Computed values

Nb2As3P (C2/m), (100) surface, 9.2 Å film by MACE-MPA-0 (machine-learned potential) → surface energy 0.94 J m⁻²
rhombohedral ZnSnN2 (R3m, #160), (11-20) surface, 6.8 Å thick by GGA-PBE → surface energy 1.15 J m⁻²
tetragonal Fe3Co2Pt (P4/mmm, #123), (110) surface, 5.9 Å thick by SevenNet-0 (machine-learned potential) → surface energy 2.06 J m⁻²
trigonal HfTi2N3 (P-3m1, #164), (10-10) surface, 5.3 Å thick by GGA-PBEsol → surface energy 2.98 J m⁻²
hexagonal Ti3AgS3 (P63/mmc, #194), (0001) surface, 6.7 Å thick by LDA → surface energy 1.07 J m⁻²
orthorhombic CoAgSn2 (Pmn21, #31), (010) surface, 20.7 Å thick by GGA-PBE → surface energy 0.55 J m⁻²
Al5PAs4 (R3m), (11-20) surface, 8.0 Å film by PBE+D3(BJ) (remark: doubtful: it includes the strain energy of another functional's geometry) → surface energy 0.98 J m⁻²
trigonal MgZnO2 (P3m1, #156), (11-20) surface, 9.9 Å thick by r2SCAN+rVV10 (remark: doubtful: it includes the strain energy of another functional's geometry) → surface energy 1.43 J m⁻²
hafnon (HfSiO4), (110) surface, 4.7 Å thick by r²SCAN (remark: doubtful: it includes the strain energy of another functional's geometry) → surface energy 1.55 J m⁻²
orthorhombic MnFeNi (Pmmm, #47), (110) surface, 8.0 Å thick by r²SCAN (remark: doubtful: it includes the strain energy of another functional's geometry) → surface energy 2.18 J m⁻²
α-SnS, (010) surface, 4.0 Å thick by PET-OMAD-S (machine-learned potential) → surface energy 0.32 J m⁻²
monoclinic Nb2S5 (C2, #5), (100) surface, 19.5 Å thick by r²SCAN → surface energy 0.23 J m⁻²
monoclinic Al4GeO8 (C2/m, #12), (001) surface, 15.1 Å thick by GGA-PBEsol → surface energy 1.66 J m⁻²
cubic ZrSiO4 (F-43m, #216), (110) surface, 11.7 Å thick by PW91 (remark: doubtful: it includes the strain energy of another functional's geometry) → surface energy 1.42 J m⁻²
PbSb2O6-type CaSb2O6 (P-31m), (11-20) surface, 10.6 Å film by r2SCAN+D4 (remark: doubtful: it includes the strain energy of another functional's geometry) → surface energy 1.62 J m⁻²
WTiC2 (P-6m2), (11-20) surface, 7.2 Å film by GGA-PBEsol → surface energy 2.47 J m⁻²
orthorhombic SrPtIn2 (Cmcm, #63), (001) surface, 4.0 Å thick by GGA-PBEsol (remark: doubtful: it includes the strain energy of another functional's geometry) → surface energy 1.11 J m⁻²
Ga3AlP2As2 (R3m), (11-20) surface, 5.9 Å film by GGA-PBEsol → surface energy 0.84 J m⁻²
MoSi2-type Au2Al (I4/mmm), (001) surface, 4.4 Å film by MACE-MPA-0 (machine-learned potential) → surface energy 0.95 J m⁻²
monoclinic Mg2Hg2ZnTe5 (Cm, #8), (010) surface, 4.5 Å thick by r²SCAN (remark: doubtful: it includes the strain energy of another functional's geometry) → surface energy 0.22 J m⁻²
Mg2Si (Fm-3m), (110) surface, 4.5 Å film by PET-OMat-S (machine-learned potential) → surface energy 0.69 J m⁻²
trigonal LaTiTaO6 (P312, #149), (11-20) surface, 7.9 Å thick by GGA-PBE → surface energy 1.08 J m⁻²
alpha-quartz SiO2, (0001) surface, 7.3 Å thick by SevenNet-l3i5 (machine-learned potential) → surface energy 2.19 J m⁻²; vs measured: SiO2 (quartz, P3121): mean surface energy 0.78 J/m² (powder)
cubic LaH2, (111) surface, 9.7 Å thick by r2SCAN+D4 → surface energy 0.78 J m⁻²
δ-WN (P-6m2), (11-20) surface, 10.0 Å film by MACE-MPA-0 (machine-learned potential) → surface energy 2.25 J m⁻²
monoclinic Hf2TiN3 (C2/m, #12), (100) surface, 19.9 Å thick by PET-OMAD-S (machine-learned potential) → surface energy 1.59 J m⁻²
Al3PAs2 (P3m1), (11-20) surface, 7.9 Å film by r2SCAN+D3(BJ) (remark: doubtful: it includes the strain energy of another functional's geometry) → surface energy 1.03 J m⁻²
orthorhombic TlGaAlP3 (Imm2, #44), (010) surface, 8.0 Å thick by PET-OMAD-S (machine-learned potential) → surface energy 0.75 J m⁻²
CoCu2 (P-3m1), (11-20) surface, 3.7 Å film by MACE-MPA-0 (machine-learned potential) → surface energy 1.86 J m⁻²
HfZrNi2Sn2 (R3m), (11-20) surface, 6.5 Å film by PET-OMat-S+D3(BJ) (machine-learned potential) → surface energy 2.25 J m⁻²
NaCl-type MgSe, (001) surface, 13.6 Å thick by r²SCAN → surface energy 0.40 J m⁻²
orthorhombic TaMo (Cmmm, #65), (010) surface, 11.5 Å thick by GGA-PBEsol → surface energy 2.82 J m⁻²